With r2SCAN+D3(BJ), we obtain for P2Se3 (space group P21/c) a hole conductivity effective mass (directional harmonic mean) of 1.114 mₑ.